When Mg₄CdS₄Se [I4̄m2] (-1.5% biaxial strain in the (110) plane) is calculated with GGA-PBEsol, the strain-induced change in total energy is 1.625 meV atom⁻¹ and the average in-plane stress (tensile positive) is -0.750 GPa.
When the magnesium mercury zinc sulfide MgHgZn₂S₄ [P3m1] is calculated with GGA-PBEsol, the elastic stiffness c13 is 46.10 GPa, the elastic stiffness c33 is 121.3 GPa, the elastic stiffness c44 is 19.42 GPa, the Poisson's ratio (Voigt–Reuss–Hill average) is 0.345, the longitudinal wave velocity of the polycrystalline aggregate is 4.547 km s⁻¹ and the speed of sound (shear waves, polycrystal) is 2.211 km s⁻¹.
We ran r²SCAN on the Ir-Pt compound IrPt₄ [I4/m] (+2% uniaxial strain along [110]) and found that its density of electronic states g(E) within roughly 0.2 eV on either side of the Fermi level is 1.455 states/eV per atom, its strain-induced change in total energy is 3.786 meV atom⁻¹ and its axial stress under uniaxial loading (tensile positive) is 3.720 GPa.
We ran r2SCAN+rVV10 on the Hf-Sc-Co-Ni compound HfScCoNi [Amm2] and found that its E_f is -0.3 eV/atom.
When Hf₂CSe MAX phase is calculated with SevenNet-0 (machine-learned potential), the lowest ω_opt(Γ) (< 0 if imaginary) is 42.43 cm⁻¹.
When ZnHg₃S₃Te [R3m] is calculated with GGA-PBEsol, the volume is 26 Å³/atom.
We ran GFN1-xTB (tight binding) on Al₆NP₂As₃ [P3m1] and found that its lowest ω_opt(Γ) (< 0 if imaginary) is 34.00 cm⁻¹.
When the francium cadmium telluride Fr₂CdTe₂ [Ibam] (on the lattice of Fr2ZnTe2) is calculated with r²SCAN (remark: without LO-TO splitting), the highest phonon wavenumber at q = 0 (without LO–TO splitting) is 160 cm⁻¹.
When the Zr-Zn-Ga compound Zr₄ZnGa [I422] is calculated with OFR2, the density of electronic states g(E) within roughly 0.4 eV on either side of the Fermi level is 0.962 states/eV per atom.
We ran DD-r2SCANH on TiSi₃O₈ [C2/m] and found that its computed band gap is 4.4 eV.
We ran GGA-PBEsol on AuAsS [Pnma] and found that its E_f is 0.0 eV/atom.
We ran rVV10 on rock salt cadmium(II) sulfide [Fm3̄m] (+0.5% biaxial strain in the (110) plane) and found that its lowest ω_opt(Γ) (< 0 if imaginary) is 113.0 cm⁻¹.
When the V-Mo-Al compound V₂MoAl [Ama2] is calculated with PET-MAD-S 1.6 (machine-learned potential) (remark: without LO-TO splitting), the highest phonon wavenumber at q = 0 (without LO–TO splitting) is 369 cm⁻¹.
When the Pt-Pd-Ag-In compound PtPdAgIn [Pmmm] is calculated with MACE-MPA-0 (machine-learned potential), the lowest ω_opt(Γ) (< 0 if imaginary) is 79.59 cm⁻¹.
When K₂H₆SiO₆ [R3̄] is calculated with GGA-PBEsol (remark: without LO-TO splitting), the highest phonon wavenumber at q = 0 (without LO–TO splitting) is 3355 cm⁻¹.
When the Ti-Ir-Cu compound Ti₄IrCu [P4/mmm] is calculated with HSE06, the elastic stiffness c33 is 190.1 GPa, the elastic stiffness c44 is 99.82 GPa, the Poisson's ratio (Voigt–Reuss–Hill average) is 0.281, the longitudinal wave velocity of the polycrystalline aggregate is 5.769 km s⁻¹, the speed of sound (shear waves, polycrystal) is 3.183 km s⁻¹ and the θ_D from the mean sound velocity is 425.1 K.
We ran GGA-PBEsol on GaAl2B2N5 [Imm2] (at 8 GPa) and found that its volume is 8 Å³/atom.
We ran r²SCAN on the potassium sodium cadmium sulfide KNaCdS₂ [I4̄m2] and found that its lowest ω_opt(Γ) (< 0 if imaginary) is 31.91 cm⁻¹, its mean clamped-ion dielectric constant is 4.146 and its polarization-averaged long-wavelength refractive index is 2.036.
When the Sr-Ag-Pd-Ga compound SrAgPd₂Ga [I4̄m2] is calculated with PET-OMAD-S (machine-learned potential), the lowest ω_opt(Γ) (< 0 if imaginary) is 56.04 cm⁻¹.
We ran HSEsol+SOC on the hafnium nickel silicide HfNiSi [I4/mmm] and found that its density of electronic states g(E) within roughly 0.2 eV on either side of the Fermi level is 0.427 states/eV per atom.
We ran HSE06 on SrPt₂SiAl [I4̄m2] and found that its E_f is -1.0 eV/atom.
When InSCl [R3m] is calculated with vdW-DF3-opt1, the computed band gap is 1.8 eV.
We ran HSE06 on Ca₃SiO [Imma] (remark: without LO-TO splitting) and found that its highest phonon wavenumber at q = 0 (without LO–TO splitting) is 388 cm⁻¹.
When the Ta-Ni compound TaNi₅ [P6̄2m] (on the lattice of VNi5) is calculated with r²SCAN, the density of electronic states g(E) within roughly 0.2 eV on either side of the Fermi level is 0.721 states/eV per atom.
We ran PET-MAD-S 1.6 (machine-learned potential) on ScInAuAl [Pmmm] (on the lattice of ScInGaAl) (remark: without LO-TO splitting) and found that its highest phonon wavenumber at q = 0 (without LO–TO splitting) is 285 cm⁻¹.
When the Ta-V-Pd compound TaVPd₂ [P4mm] is calculated with vdW-DF3-opt1, the volume is 15 Å³/atom.
We ran WC on the sodium indium gallium telluride Na₂InGaTe₄ [I4̄2m] and found that its volume is 36 Å³/atom.
When the Ru-Ni-Cu compound RuNiCu₄ [P4/mmm] is calculated with r²SCAN, the density of electronic states g(E) within roughly 0.2 eV on either side of the Fermi level is 0.657 states/eV per atom, the direction-averaged Drude plasma frequency is 5.665 eV, the Drude ħω_p (ab-plane component) is 6.299 eV, the Drude ħω_p (c-axis component) is 4.114 eV, the direction-averaged ρλ is 7.959 10⁻¹⁶ Ω m² and the basal-plane ρλ is 6.383 10⁻¹⁶ Ω m².
When the Ni-Ag-Sn compound NiAg₄Sn [C2/m] is calculated with GGA-PBEsol, the E_f is 0.1 eV/atom.
When the W-Cu-Al compound WCu₄Al [Cmmm] is calculated with GGA-PBEsol, the room-temperature resistivity is 26 uOhm cm.
We ran PET-OMat-S (machine-learned potential) on the lanthanum indium aluminum germanide LaInAlGe₂ [P3m1] and found that its G_VRH is 28.56 GPa, its E_VRH is 73.05 GPa, its elastic stiffness c11 is 84.70 GPa, its elastic stiffness c12 is 34.72 GPa, its elastic stiffness c13 is 41.22 GPa and its elastic stiffness c33 is 93.28 GPa.
When SrCu2 [P6/mmm] is calculated with SevenNet-0 (machine-learned potential), the compression modulus is 48 GPa.